| Crystal | Space group | Case | Functional | Surface energy [J/m²] |
|---|---|---|---|---|
| P2PrRu2 | #139 | (1 0 1) surface plane, outermost layer P, subsurface Ru | r²SCAN | 1.6 |
| LaO6ScTe | #163 | (10-12) surface plane, outermost layer O, subsurface 2 O | r²SCAN | 1.0 |
| NaBaPdH3 | P63/mmc | (10-10) surface, ending in half a plane of Na over 2 H | r²SCAN | 0.5 |
| IrMnSi | #62 | (1 0 1) surface plane, outermost layer MnSi, subsurface Mn | r²SCAN | 1.9 |
| C14H8AgN5 | #15 | (1 1 -1) surface plane, outermost layer 2 H, subsurface 2 C | r2SCAN+rVV10 | 0.1 |
| Sr3Ge2As4 | P21/c | (10-1) surface, ending in Ge over GeAs | r2SCAN+rVV10 | 0.6 |
| Cs2Ge2Se5 | #15 | (1 1 0) surface plane, outermost layer Se, subsurface Cs | r2SCAN+rVV10 | 0.2 |
| Ba3O | Cmme | (021) surface, ending in Ba over Ba and Ba | r2SCAN+rVV10 | 0.3 |
| Bi12NiO20 | #197 | (3 0 1) surface plane, outermost layer Bi, subsurface Bi and 3 O | r²SCAN | 0.6 |
| lutetium oxybromide | #129 | (0 0 1) surface plane, outermost layer Br, subsurface Lu | r2SCAN+rVV10 | 0.1 |
| titanium digermanide | #180 | (10-10) surface plane, outermost layer a half-occupied layer of Ti, subsurface 2 Ge | r²SCAN | 1.4 |
| AgHg2InS4 | #121 | (1 0 1) surface plane, outermost layer a half-occupied layer of Ag, subsurface S | r2SCAN+rVV10 | 0.4 |
| CoSiZr | #62 | (0 0 1) surface plane, outermost layer Zr, subsurface Si | r²SCAN | 2.6 |
| RhSmZn | #62 | (0 0 1) surface plane, outermost layer Sm, subsurface Rh | r²SCAN | 1.4 |
| Nb5Ta4Zr | #123 | (1 0 1) surface plane, outermost layer TaNb, subsurface TaNb and ZrNb | r²SCAN | 2.4 |
| Sr2ZnTeO6 | C2/m | (110) surface, ending in half a plane of Zn over O | r²SCAN | 1.0 |
| Mo3VZr2 | #166 | (10-11) surface plane, outermost layer a half-occupied layer of Mo, subsurface Zr | r²SCAN | 2.9 |
| Co3Si4 | #12 | (2 0 -1) surface plane, outermost layer Si, subsurface Si and Co | r²SCAN | 1.6 |
| Ba2O8Si2Ti | #100 | (1 0 0) surface plane, outermost layer O, subsurface Ba | r²SCAN | 1.0 |
| H2O14PdS4 | #14 | (0 0 1) surface plane, outermost layer O, subsurface O and O | r2SCAN+rVV10 | 0.3 |
| cubic potassium hexafluoromanganate(IV) | - | (3 3 1) surface plane, outermost layer a half-occupied layer of F, subsurface a half-occupied layer of KF, a half-occupied layer of Mn, a half-occupied layer of KF, 2 F, a half-occupied layer of F and KF | r2SCAN+U | 0.2 |
| LuO9Ru3 | #11 | (0 0 1) surface plane, outermost layer a half-occupied layer of Ru, subsurface O | r²SCAN | 1.1 |
| SrNi2Si2 | Cmcm | (001) surface, ending in half a plane of Sr over Si | r²SCAN | 1.0 |
| Sc5O2 | C2/c | (331) surface, ending in Sc5O2 over Sc5O2 | r²SCAN | 1.3 |
| LaNi3 | #166 | (01-12) surface plane, outermost layer 3 Ni, subsurface La | r²SCAN | 1.5 |
| Co4Si | I4/m | (101) surface, ending in half a plane of Si over Co | r²SCAN | 2.4 |
| BCo2Fe | #62 | (1 0 0) surface plane, outermost layer Fe, subsurface B | r²SCAN | 2.8 |
| SrAg2GeF8 | P2/m | (001) surface, ending in half a plane of Ag over F | r²SCAN | 0.5 |
| GePdU | #62 | (1 0 0) surface plane, outermost layer U, subsurface PdGe | r²SCAN | 1.4 |
| P2SrZn2 | #164 | (10-12) surface plane, outermost layer P, subsurface Zn | r²SCAN | 0.7 |
| I12La6NaOs | #148 | (10-10) surface plane, outermost layer I, subsurface I, I, La, I, La, I, I, La and NaOs | r2SCAN+rVV10 | 0.2 |
| Cu5Mg13Y5 | #63 | (0 0 1) surface plane, outermost layer a half-occupied layer of Mg, subsurface Mg and Mg | r²SCAN | 0.9 |